Simulation summary

Compound; Symmetry; Theory; Conduction-band effective mass [m₀]
Cd2HgZnTe3S; Pmm2; r2SCAN+D3(BJ)+SOC; 0.07